First-principles data

DFT-r2SCAN gives Cs2Pd3Se4 [R-3m] a density of 5.35 g/cc and an atomization energy per atom of 3.51 eV/atom.